Simulation summary

With DFT-HSE06, we obtain for a neutral Pt vacancy (VPt) in TaPt$_2$ in No. 71 (27-atom cell, Ta-rich growth conditions) (remark: doubtful: it includes the strain energy of another functional's geometry) a formation energy of 1.5 eV.